| Compound | System | Method | Remark | Minimum energy thermochemically required for the reaction at 0 K [eV] |
|---|---|---|---|---|
| the gas-phase dissociative electron attachment e⁻ + TiBr → Ti⁻ + Br | - | CCSD(T)//ωB97X-D3(BJ) | not checked against measurements; includes a large, rough spin-orbit shift | 3.67 |
| gas-phase negative ion formation via e⁻ + SnI₄ → SnI₃⁻ + I | - | PBE0-D3(BJ)//ωB97X-D3(BJ) | not checked against measurements | -1.54 |
| the gas-phase dissociative electron attachment e⁻ + HfF3(NH3) → HfF3⁻ + NH3 | - | r2SCAN-D4//ωB97X-D3(BJ) | not checked against measurements | -0.11 |
| the gas-phase dissociative ionization e⁻ + SiOCl → SiCl + O⁺ + 2 e⁻ | - | CCSD(T)//ωB97X-D3(BJ) | not checked against measurements | 19.06 |
| gas-phase dissociative electron attachment e⁻ + AlMe(OMe) → AlMe + OCH3⁻ | - | B2GP-PLYP-D3(BJ)//ωB97X-D3(BJ) | not checked against measurements | 1.93 |
| gas-phase dissociative electron attachment e⁻ + AlH2(iPr) → AlH2⁻ + iPr | - | ωB97M-V//ωB97X-D3(BJ) | not checked against measurements | 1.97 |
| gas-phase dissociative ionization e⁻ + TiCl4(NMe3) → TiCl4 + NMe3⁺ + 2 e⁻ | - | PBE0-D3(BJ)//ωB97X-D3(BJ) | not checked against measurements | 8.26 |
| the gas-phase dissociative electron attachment e⁻ + (SiMe2O)3 → C5H15O3Si3 (SMILES C[Si]1O[Si](C)(C)O[Si](C)(C)O1) + CH3⁻ | parent molecule: hexamethylcyclotrisiloxane | ωB97M-V//ωB97X-D3(BJ) | not checked against measurements | 4.12 |